With PBEsol, we obtain for the neutral V(Si) defect (site 3 of 11) in Ge₄Si₁₁C [Cm, monoclinic] (pure-element reservoirs, 32-atom supercell) a formation energy of 1.86 eV.

Calculations on the neutral V(O) defect (next to 1 Pd) in KGdPdO₃ (potassium gadolinium palladium oxide) [C2/m, monoclinic] (pure-element reservoirs, 36-atom supercell) with r2SCAN (remark: doubtful: it includes the strain energy of another functional's geometry) yield a formation energy of 3.55 eV.

Calculations on a neutral Pd-on-Ni antisite in PdNi2Si2 [P4/mbm] (30-atom cell, from the pure elements) with HSE06 (remark: doubtful: it includes the strain energy of another functional's geometry) yield a formation energy of 0.09 eV.

With PET-MAD-S 1.6 (machine-learned potential), we obtain for a neutral Ga vacancy (12-fold site) in ScRhGa5 [P4/mmm] (28-atom cell, from the pure elements) a formation energy of 1.12 eV.

Calculations on a neutral Pd-on-Ni antisite (site 1 of 3) in Hf2PdNi3Al2 [P-4m2] (32-atom cell, from the pure elements) with HSE06 (remark: doubtful: it includes the strain energy of another functional's geometry) yield a formation energy of -0.40 eV.

With SevenNet-l3i5 (machine-learned potential), we obtain for the neutral V(Y) defect (site 1 of 2) in Y₆InTe₅ (yttrium indium telluride) [C2/m, monoclinic] (pure-element reservoirs, 36-atom supercell) a formation energy of 1.06 eV.

Calculations on a neutral S vacancy (3-fold site) in Ba2LaCu5S6 [C2/m] (42-atom cell, from the pure elements) with r2SCAN (remark: doubtful: it includes the strain energy of another functional's geometry) yield a formation energy of 3.11 eV.

Calculations on the neutral V(Si) defect (site 4 of 7) in Si₁₃C [Imm2, orthorhombic] (28-site supercell, μ_C at the C-rich limit) with PBEsol (remark: doubtful) yield a formation energy of 3.08 eV.

Calculations on the neutral V(Co) defect in Y-Co-Ni compound YCo₄Ni₈ [C2/m, monoclinic] (pure-element reservoirs, 26-atom supercell) with HSE06 (remark: doubtful: it includes the strain energy of another functional's geometry) yield a formation energy of 0.92 eV.

Calculations on the neutral V(Ag) defect in Ag₂RhCl₆ (silver rhodium chloride) [R-3, rhombohedral] (pure-element reservoirs, 36-atom supercell) with PBEsol (remark: doubtful: it includes the strain energy of another functional's geometry) yield a formation energy of 0.95 eV.

With r²SCAN+rVV10, we obtain for the neutral Hᵢ defect in V-Ni-Ga compound VNi₁₄Ga [P4/mmm, tetragonal] (pure-element reservoirs, 32-atom supercell) (remark: doubtful: it includes the strain energy of another functional's geometry) a formation energy of -0.03 eV.

With SCAN+rVV10, we obtain for the neutral V(B) defect in NbBSe [R-3m, rhombohedral] (pure-element reservoirs, 24-atom supercell) (remark: doubtful: it includes the strain energy of another functional's geometry) a formation energy of 2.40 eV.

With r2SCAN, we obtain for the neutral Si(Ni) defect (site 1 of 2) in CoNi₃Si₈ (cobalt nickel silicide) [Fmmm, orthorhombic] (pure-element reservoirs, 24-atom supercell) a formation energy of 3.94 eV.

With HSE06, we obtain for the neutral V(W) defect (site 3 of 3) in ordered W₀.₇₅Mo₀.₂₅ [C2/m, monoclinic] (32-site supercell, μ_Mo at the Mo-rich limit) (remark: doubtful: it includes the strain energy of another functional's geometry) a formation energy of 4.07 eV.

Calculations on a neutral O interstitial in Ti6NO2 [P-31m] (27-atom cell, from the pure elements) with SevenNet-0 (machine-learned potential) yield a formation energy of -4.70 eV.

Calculations on the neutral Ga(Al) defect in Hf₄GaAlN₂ (hafnium gallium aluminum nitride) [P-6m2, hexagonal] (pure-element reservoirs, 32-atom supercell) with r²SCAN-L (remark: doubtful: it includes the strain energy of another functional's geometry) yield a formation energy of -0.07 eV.

Calculations on the neutral V(Hf) defect in La-Hf-Zn compound LaHf₂Zn₉ [R-3m, rhombohedral] (pure-element reservoirs, 36-atom supercell) with HSE06 (remark: doubtful: it includes the strain energy of another functional's geometry) yield a formation energy of 1.93 eV.

Calculations on a neutral Pd-on-La antisite in La2Pd6B [P-3m1] (27-atom cell, from the pure elements) with r2SCAN yield a formation energy of 2.80 eV.

With BEEF-vdW, we obtain for the neutral Uᵢ defect in uranium diantimonide (USb₂) [P4/nmm, tetragonal] (24-site supercell, μ_U at the U-rich limit) (remark: doubtful: it includes the strain energy of another functional's geometry) a formation energy of 2.14 eV.

Calculations on the neutral V(Al) defect (4-fold site) in Ca-Ga-Al compound Ca₂GaAl₂ [C2/m, monoclinic] (pure-element reservoirs, 30-atom supercell) with r2SCAN yield a formation energy of 1.25 eV.

Calculations on the neutral Naᵢ defect in KNaTeBr₆ [P312, trigonal] (pure-element reservoirs, 27-atom supercell) with MACE-MPA-0 (machine-learned potential) yield a formation energy of -2.56 eV.

With MS-B86bl, we obtain for the neutral V(I) defect (5-fold site) in Li₂MgI₄ (lithium magnesium iodide) [Cmmm, orthorhombic] (pure-element reservoirs, 42-atom supercell) (remark: doubtful: it includes the strain energy of another functional's geometry) a formation energy of 3.07 eV.

Calculations on the neutral V(Ru) defect in Hf₂RuGe₂ (hafnium ruthenium germanide) [P4/mbm, tetragonal] (pure-element reservoirs, 30-atom supercell) with HSE06 (remark: doubtful: it includes the strain energy of another functional's geometry) yield a formation energy of 2.74 eV.

With AM05, we obtain for the neutral V(Se) defect (next to 4 Cd) in Cd₄HgS₂Se₃ [Cm, monoclinic] (pure-element reservoirs, 30-atom supercell) (remark: doubtful: it includes the strain energy of another functional's geometry) a formation energy of 2.94 eV.